Computed values

Q: What does r2SCAN+rVV10 give for the reaction SiH2Cl2(g) + H* → SiH2Cl* + HCl(g) (exchange with a surface group; the molecule's Cl atom bonds to the surface group's H atom, and the rest of the molecule stays on the surface) at a surface N atom on GaN(000-1) with adsorbed H (fractional H surface coverage 0.75, slab supercell with 1.05 nm² surface area per side) (remark: not checked against measurements)?
A: The energy of adsorption before reaction, with negative values for bound states is -1.67 eV and the energy of the separated products relative to the separated reactants is 0.28 eV.

Q: What does rev-vdW-DF2 give for CH3O adsorbed on Rh(211) precovered with 1.7 (EtCp) per nm² (1.78 nm² cell)?
A: The total net Bader charge summed over the adsorbate atoms is -0.45 e, the Δφ on adsorption is -0.03 eV and the largest harmonic frequency of the adsorbed species is 2956 1/cm.

Task: estimate the LAK on r2SCAN geometries result for an In atom (neighbours O at 2.08, 2.12, 2.22, 2.26 and 2.34 Å; nearest metal Ga at 2.98 Å; 3.16 Å from the defect) at an O vacancy holding one H (charge 0; as H on metal; the missing O was bonded to 2 In and 1 Ga; nearest metals Ga at 2.0 Å, In at 2.1 Å, In at 2.2 Å, In at 3.2 Å and Zn at 3.3 Å) in amorphous In-Ga-Zn oxide (In:Ga:Zn = 1:2:1) (remark: not checked against measurements; a learned potential made the glass; it may ionize in a larger cell; the isotropic part lacks core polarization; this form is never the stable one in HSE06).
Answer: A_iso(¹¹⁵In) 998 MHz, ¹¹⁵In HFCC (smallest-magnitude principal component) 975 MHz, second-strongest principal hyperfine coupling to the indium-115 nucleus 977 MHz and largest-magnitude principal value of the ¹¹⁵In hyperfine tensor 1040 MHz

Task: estimate the r2SCAN ΔSCF on r2SCAN+rVV10 geometries result for an O atom (bonded to Ru, and to Hf of the surface) of intact adsorbed RuO4 on fluorinated monoclinic HfO2(001), with 7.6 bridging F per nm² (coverage 0.95 per nm²) (remark: not checked against measurements; one of several forms of this termination; the surface is metastable, as it has a lower form).
Answer: O 1s binding-energy shift excluding final-state relaxation, relative to O bound to Ru in gaseous RuO4 0.64 eV

Q: What does transition-state theory on HSE06-D3(BJ)//r2SCAN+rVV10 with a ωB97M-V cluster correction give for the etch step (*Ge)(*GeF)GeF2 + HF(g) → (*Ge)GeF3 + *GeHF (HF breaking the Ge-Ge chain bond; once the site has reacted with 1 F2) on Ge(110), with one F on each top Ge atom (1.36 nm² cell) (remark: r2SCAN+rVV10 missed its lab check on barriers)?
A: The log10(r/s⁻¹) for barrier crossing per vacant site from the gas at 1 Torr and 25 °C is -17.0, the log10(r/s⁻¹) for barrier crossing per vacant site from the gas at 1 Torr and 250 °C is -8.3, the log10(r/s⁻¹) for barrier crossing per vacant site from the gas at 1 Torr and 600 °C is -3.6, the log10 k (k in s⁻¹, reaction from the adsorbed state, 25 °C) is -13.1, the log10 k (k in s⁻¹, reaction from the adsorbed state, 250 °C) is -1.9 and the log10 k (k in s⁻¹, reaction from the adsorbed state, 600 °C) is 4.0.

Task: estimate the DD-PBE0 on HSE06 geometries result for the hydrogen-vacancy pair (H_i–V_Ga) in gallium monophosphide (charge -1, spin 1/2, about Cs symmetry, nucleus: Ga with 4 P at 2.35 to 2.38 Å, 2.35 Å from the atom with the most spin).
Answer: net spin within the atom's Voronoi cell 0.005 electrons

Q: What does ωB97M-V/SMD//B3LYP-D4 with no outer waters give for [Sn(C2H4NO2)(OH)4]⁻ dissolved in water (octahedral, singlet, ligand bound by 1 amine N and 1 carboxyl O; ligand, in any protonation state: glycinate)?
A: The E_HOMO is -10.140 eV, the ε_LUMO (orbital may be diffuse) is 0.515 eV, the Gibbs energy of solvation in a continuum solvent is -327.4 kJ mol⁻¹ and the dipole moment about the center of mass is 9.79 D.

Task: estimate the RPBE//rev-vdW-DF2 result for chlorine transfer to the surface (AlCl3* → AlCl2* + Cl*) on Al-terminated RuAl(100) with an initial Al adatom density of 14.9 nm⁻² (surface cell area 1.07 nm²) (remark: the layer is metastable).
Answer: transition-state energy relative to the adsorbed reactant 0.27 eV and apparent activation energy relative to the gas-phase reactant -0.52 eV